Computed values

[r2SCAN meta-GGA] trigonal Ba6Pt2Zn in P-31m: mean Bader atomic volume of barium = 43.7 Å³, mean Bader atomic volume of platinum = 46.7 Å³, mean Bader atomic volume of zinc = 66.2 Å³
[r2SCAN meta-GGA] HfTi4Ru5 in P4/mmm: modulus of rigidity (G) = 113 GPa, Young's modulus = 291 GPa, Poisson ratio (ν) = 0.28, density = 9.75 g/cm3, bulk modulus = 224 GPa, universal anisotropy index A^U = 0.42
[r2SCAN+rVV10 shifted to the HSE06 gap] monoclinic InAl2Sb3 in Cc: refractive index n (λ → ∞) = 3.29, electronic part of the relative permittivity (ε_el) = 10.8, optical constant n at 589 nm = 4.06, birefringence Δn at long wavelengths = 0.022, optical birefringence at 589 nm = 0.057, direct-transition absorption onset at α = 1 × 10⁴ cm⁻¹ = 1.77 eV
[r2SCAN meta-GGA] tetragonal MgHfIn2 in P4/mmm: plasma frequency = 5.04 eV, root-mean-square Fermi velocity = 7.99 ×10⁵ m/s, electrical resistivity times electron MFP = 17.1 ×10⁻¹⁶ Ω m², smallest intraband plasma frequency = 4.95 eV, max. plasma freq. = 5.22 eV, best-axis ρλ = 16.6 ×10⁻¹⁶ Ω m²
[r2SCAN meta-GGA] rhombohedral Pt2AuGe4 in R-3m: (ρλ)_max (worst transport axis) = 25.2 ×10⁻¹⁶ Ω m²
[r2SCAN+U shifted to the HSE06 gap] SrCoNbO5 in C2/c: direct-transition absorption onset at α = 1 × 10⁴ cm⁻¹ = 2.92 eV, calculated offset of the absorption onset above the band gap = 0.10 eV, direct-transition absorption onset at α = 10 × 10⁴ cm⁻¹ = 3.55 eV, optical absorption coefficient for vertical transitions at a wavelength of 589 nm = 0.00 per μm, theoretical maximum power conversion efficiency of a 0.5 μm thick solar cell from direct absorption = 4.8 %
[r2SCAN meta-GGA] orthorhombic Ta5Nb6Pd in Immm: Ta 5d orbital occupancy per atom = 4.0, centroid of the occupied Ta 5d PDOS (E_F = 0) = -1.74 eV, Nb 4d orbital occupancy per atom = 4.3, centroid of the occupied Nb 4d PDOS (E_F = 0) = -1.88 eV, Pd 4d orbital occupancy per atom = 9.1, centroid of the occupied Pd 4d PDOS (E_F = 0) = -3.93 eV
[r2SCAN meta-GGA] Gd3MnB7 in Cmcm: ΔE_f = -0.56 eV per atom